H2Se adsorbed on bare monoclinic HfO2(-111), coverage 0.76 per nm², intact by ωB97M-V//r2SCAN+rVV10 (remark: not checked against measurements; at best metastable, as a reacted form is lower in r2SCAN+rVV10) → adsorption energy (negative if bound) -0.67 eV
bilayer of BiTeCl (Te-Bi-Cl from the bottom) sliding from AbC AcB to AbC BaC stacking, site order: bottom to top, uppercase = anion by r2SCAN+rVV10 → lattice const. (fixed to the 1L value) 4.247 angstrom
reaction Si3H8* → SiH3SiH2SiH2* + H* on Si-terminated IrSi(011) (axes b < a < c) precovered with 2.5 CH2CHCH2 per nm², lateral cell area: 1.57 nm² by optB88-vdW//rev-vdW-DF2 (remark: the same calculation in rev-vdW-DF2 missed its lab check on clean surfaces' barriers; the saddle has no imaginary mode on a rigid slab; the layer rearranges into a higher form than its reference, and a lower one may exist; any barrier to entering the layer is left out; the saddle is mainly another motion than the bond's breaking) → transition-state energy referenced to the vapour-phase reactant -0.11 eV
ScAl in Pm-3m, Nb migration by the vacancy mechanism, on Al's site, paired with a vacancy of Al by optB86b-vdW on r2SCAN geometries (remark: not checked against measurements; the whole cell distorts, so it may depend on the cell's size; an upper bound; activation energies built on it missed their lab check) → Em (3D) 2.64 eV, peak energy of the highest impurity–vacancy exchange step, measured from the most strongly bound impurity–vacancy pair 2.12 eV
wurtzite ZnO in P63mc, Ag on Zn's site next to Sn on Zn's site, charge +2, spin 1/2, about C1 symmetry by r2SCAN on HSE06 geometries → total spin population on the Ag atoms 0.35 electrons, total spin population on the O atoms 0.59 electrons, total spin population on the Sn atoms 0.00 electrons, total spin population on the Zn atoms 0.06 electrons
shorted metal-ferroelectric-metal structure of Pca2_1 ZrO₂(001) with Mo(110) as top and bottom electrodes, 8 cation planes thick, bcc Mo strained to fit the film, abrupt single-domain model, polarization counted from cubic fluorite, with 1/2 N added for each outermost cation at its top interface, polarized away from the top interface, at the interface that the polarization points toward by r2SCAN+rVV10 (remark: not checked against measurements; the film reconstructed here) → distance between the film's outermost cation plane and the first electrode plane 2.57 angstrom, buckling Δz of the first electrode plane 0.32 angstrom, net Bader charge on the half of the electrode adjacent to the interface 0.42 e/nm², average atoms-in-molecules (AIM) charge q(O) of the film's outermost oxygen -1.26 e, largest outward offset of the film's O from its terminal cation layer 1.13 angstrom
As_Ga near the HfO₂/GaAs(110) interface, interface 2 (HfO₂ at the lower (110) face of GaAs), 1.1 Å into GaAs, bonded to 3 As + 1 O by TASK (remark: one site in one model; includes a wider rearrangement of the stack; the defect moves or rebonds away from this site; not converged with the cell's size; the same calculation in HSE06 missed its lab check) → 0/-2 trap level above the GaAs valence band edge 0.70 eV, -2/-4 trap level above the GaAs valence band edge 1.37 eV
Mg_3 cluster on the bare buckled-dimer Si(100) surface in its p(2×2) cell, without surface reaction by r2SCAN+rVV10 (remark: this method missed its lab check; the heaped form may be barely stable, or a saddle) → heaped or upright form energy, taken relative to the flat-lying form 1.46 eV
the gas-phase dissociative ionization e⁻ + Sn(nBu)Cl2 → SnCl2 + nBu⁺ (rearranged) + 2 e⁻ by CCSD(T)//ωB97X-D3(BJ) (remark: not checked against measurements) → thermochemical threshold Eth(0 K) 8.03 eV
amorphous phase of As₂Se₃, reaction Se-Se + HF → Se-F + H-Se of one molecule with one Se-Se bond, bond with min. ETS among those tested by r2SCAN on r2SCAN+rVV10 geometries (remark: barely checked against measurements; a learned potential made the glass; probably about 0.2 eV too low, to judge by coupled cluster on molecules; the attacked bond doesn't fully break; a higher saddle may lie on the way) → ΔE‡ relative to the molecule's lowest minimum beside the bond 1.93 eV
theta-aluminum(III) oxide in C2/m, monoclinic, Mg–Mg complex (MgAl–MgAl), most stable geometry for each charge state by DD-r2SCAN (remark: the supercell may bias an open shell's anisotropy; not checked against measurements) → biaxial strain coefficient of the formation energy, (001) plane, tensile strain positive, charge state q = 0 -272 meV/%, formation energy change per unit tensile strain under [100] uniaxial stress, defect charge 0 -58 meV/%
(101) surface of α-cristobalite SiO₂ with 4.9 Q³ silanols/nm², band of the umbrella of CH3 bonded to Si (3 modes per cell) at the reacting site before the step O-SiMe3* + ZnEt2 → O-ZnEt* + SiMe3Et (earlier: SiMe3(NMe2) binds at O-H and loses NMe2 as HNMe2), A_cell = 1.6 nm² by r2SCAN+rVV10 (remark: such values missed their lab check in r2SCAN+rVV10) → harmonic wave number of the lowest-energy mode in the band 1268 cm⁻¹, harmonic wavenumber of the highest mode in the band 1279 cm⁻¹
zinc-blende ZnSe in F-43m, Al on Zn's site next to N on Se's site, charge 0, C3v symmetry, local vibrational mode: the 2nd highest of 4, 2-fold degenerate by r2SCAN → harmonic wavenumber shift Δν for ¹⁵N-for-¹⁴N substitution at the defect's nitrogen atom -15.0 cm⁻¹
silicon carbodiimide nitride in Aea2, orthorhombic, Si-site Co (CoSi) by DD-RSH-CAM (remark: less sure for a partly filled d or f shell; this method missed its lab check) → E(+/0) - E_VBM 1.06 eV, E_CBM - E(+/0) 6.40 eV, E(0/-) - E_VBM 1.67 eV, E_CBM - E(0/-) 5.79 eV, E(-/2-) - E_VBM 3.52 eV, E_CBM - E(-/2-) 3.93 eV
amorphous ternary oxide containing gallium and zinc in a mole ratio of 1 to 5, Ga atom (bonded to 4 O; 2.98 Å from the defect) (the lower in coupling of 2 such) at interstitial H (charge -1; as H on metal; nearest metals Zn at 1.6 Å, Zn at 1.7 Å, Zn at 2.7 Å, Zn at 2.9 Å and Zn at 3.0 Å) by HSE06 on r2SCAN geometries (remark: such values missed their lab check; a learned potential made the glass; usually not the lowest form at this charge; includes a lasting rearrangement of the glass) → NQCC C_Q for Ga-71 6.8 MHz
amorphous indium gallium zinc oxide with an atomic ratio of In:Ga:Zn = 3:2:1, Ga atom (bonded to 5 O; 3.53 Å from the defect) at an O vacancy holding two H (charge 0; as two H on metals; the missing O was bonded to 2 In and 2 Ga; nearest metals Ga at 1.6 Å, Ga at 1.9 Å, In at 2.9 Å, In at 3.4 Å and In at 3.5 Å) by HSE06 on r2SCAN geometries (remark: such values missed their lab check; a learned potential made the glass; includes a lasting rearrangement of the glass) → NQCC C_Q for Ga-71 9.2 MHz
IrAl in Pm3̄m, cubic, Rh diffusion via vacancies, Al-site substitutional–vacancy pair, vacancy also on the Al site by RPBE on r2SCAN geometries (remark: not checked against measurements; an upper bound; activation energies built on it missed their lab check) → Em (3D) 2.01 eV, peak energy of the highest impurity–vacancy exchange step, measured from the most strongly bound impurity–vacancy pair 1.47 eV
adsorbed H₂ on CoAl(110) (mixed Al/Co termination, Al precoverage 14.3 nm⁻²), lateral cell area: 0.91 nm² by RPBE//rev-vdW-DF2 (remark: the same calculation in rev-vdW-DF2 missed its lab check on clean surfaces; an adsorbed state may be short-lived; it may split as it lands) → adsorption energy difference from the bare surface (positive if weaker) 0.00 eV
hydroxyl-terminated beta-Ga₂O₃ (010) surface carrying 5.8 OH/nm² at terminal sites and 5.8 OH/nm² at bridging sites, O atom (in C4H10GaO3; bonded to C and O) of the adsorbed product of the step O-GaEt2* + O3 → O-GaEt(CH2CH2-OOOH)* (earlier: GaEt3 binds at O-H and loses Et as C2H6), areal coverage of 0.73 per square nanometer by r2SCAN on r2SCAN+rVV10 geometries (remark: the product may have lower forms; less sure, as electrons probably drifted into a level that the hole pulls down) → Bader charge of O with the core hole (hole charge included) -0.37 e, adsorbate's uptake of Bader electrons in response to core ionisation (overstates the charge transfer) 0.16
amorphous indium gallium zinc oxide with an atomic ratio of In:Ga:Zn = 1:4:1, In atom (bonded to 5 O; to 6 O without the defect; 2.50 Å from the defect) at an O vacancy (charge +2; the missing O was bonded to 3 In and 1 Ga; nearest metals In at 2.4 Å, In at 2.5 Å, In at 2.5 Å, Ga at 2.5 Å and Ga at 3.2 Å) by LAK on r2SCAN geometries (remark: such values missed their lab check, which had only other elements; a learned potential made the glass; includes a lasting rearrangement of the glass) → C_Q(¹¹⁵In) 123 MHz
CHOH adsorbed on Ir(111) precovered with 1.9 (EtCp) per nm², 1.61 nm² cell by rev-vdW-DF2 (remark: this method missed its lab check on clean surfaces; the clean surface's cell may differ in width) → adsorption energy difference from the bare surface (positive if weaker) 0.19 eV
cubic diamond (carbon), B–Sn complex (BC–SnC), most stable geometry for each charge state by r2SCAN → minimum principal component of the elastic dipole tensor for q = 0 (positive = expansive) 41.6 eV, P2 (q = 0), elastic dipole tensor eigenvalue with P1 ≤ P2 ≤ P3 (positive for expansion) 54.5 eV, largest principal value of the elastic dipole tensor in charge state 0 (positive for lattice expansion) 54.5 eV
dissociation step *SiH₃SiH → *SiH₃ + *SiH on the (110) facet of CoSi₂ terminated by both Co and Si by rev-vdW-DF2 (remark: the barrier may be far too high, as the path may not begin at the reactant's lowest pose) → breaking Si–Si bond length in the transition state 2.40 angstrom, magnitude of the imaginary frequency at the transition state in the rigid-slab approximation 78 cm⁻¹, net adsorbate charge at the transition state from Bader analysis 0.11 e, change in forward activation energy on including zero-point energy 0.00 eV
amorphous Al2O3 between TiN(001) electrodes with 5.2 more O per nm², O atom (bonded to 3 Al at 1.87 to 1.93 Å and 1 Ti at 2.20 Å; bonded to the added Al; 2.1 Å into the amorphous Al2O3 from the electrode's outer plane) at Al on N's site (2.1 Å into the amorphous Al2O3 from the electrode's outer plane) in a stack by PBEsol ΔSCF on r2SCAN geometries (remark: atoms' shifts narrowly missed their lab check; one small model of the interface; the stack has a lower, rebuilt form; includes a wider rearrangement of the stack; atoms move off their sites; the oxide's binding energies are probably too high) → O 1s BE (vs. EF, calibrated to one measured line) 531.94 eV
gaseous AlH(SiH3), name: hydrido(silyl)aluminium by binary-encounter-Bethe (BEB) theory on Hartree-Fock orbitals with an ωB97M-V threshold (remark: this method missed its lab check) → maximum of the total ionization cross section σ_ion(E) for electron collisions 9.04 Å²
the reaction Al(CH3)3* → Al(CH3)2* + CH3* on Al-terminated RuAl(100) precovered with 22.3 Ru per nm², 1.07 nm² cell by RPBE//rev-vdW-DF2 (remark: this method puts whole depositions too far uphill; the program warned about an electronic state; an adsorbed state may be short-lived; it may split as it lands; the surface itself rearranges; the layer rearranges into a lower form than its reference; the layer has a lower arrangement that the search missed; the layer is metastable) → reaction energy E_rxn, non-interacting separate adsorbates -0.52 eV
H-terminated Ge(111) (one H per surface Ge atom), etch step (*Ge)GeBr3 + Br2(g) → *GeBr + GeBr4(g) (Br2 breaking the last Ge-Ge back bond), 1.25 nm² slab model by HSE06-D3(BJ)//r2SCAN+rVV10 (remark: not checked against measurements) → overall reaction energy (isolated reactants to isolated products) -1.41 eV
the reaction MoF6* + H* → MoF5* + HF* on Mo/Si-terminated tetragonal MoSi2(110) by rev-vdW-DF2 (remark: this method missed its lab check; the saddle is only one stage's, and another may be higher; a lower path, on which other bonds change too, may exist; DFT didn't follow the whole path; the saddle is mainly another motion than the bond's breaking) → ΔE‡ from the separately adsorbed reactants 1.34 eV
elemental ruthenium in P6₃/mmc, hexagonal, substitutional Al-S pair (both on Ru sites), 96-site supercell, pair separation 3.63 Å, lattice-site separation 3.79 Å, 2 common host neighbors by r2SCAN (remark: this method missed its lab check on indium's pairs in Cu and Ag; the interaction reaches far, so further shells and periodic images may matter) → binding energy (positive for attraction) 0.026 eV
2H-MoTe2 in P63/mmc, interstitial Ta by DD-RSH-CAM (remark: a lower state may be missing; not converged with the cell's size; this method missed its lab check on levels) → zero-phonon line for hole capture in charge state -1 0.69 eV, relaxation energy E_rel (hole capture, initial charge -1) 0.06 eV, Eem (radiative h⁺ capture, initial charge -1) 0.63 eV, FWHM at 300 K of the luminescence from hole capture by a centre of charge -1 0.13 eV
ordered Hf₀.₅Zr₀.₅O₂ in Cmmm, orthorhombic, Hf-site Rh (RhHf), each chemical potential set to the energy per atom of the pure element by r2SCAN with HSE06 band edges (remark: not checked against measurements) → defect formation energy at mid-gap 8.85 eV, favoured charge state with the Fermi energy at the middle of the band gap -1 e
monoclinic zirconium(IV) oxide, La–Ta complex (LaZr–TaZr), charge +1, spin 1/2, about C1 symmetry, nucleus: Zr with 7 O at 2.01 to 2.71 Å, 2.71 Å from the atom with the most spin by PBEsol on HSE06 geometries (remark: hardly checked against measurements for such a metal; a lower, rearranged state exists; the isotropic part lacks core polarization) → ⁹¹Zr dipolar hyperfine term T (A∥ = a_iso + 2T) 0.33 MHz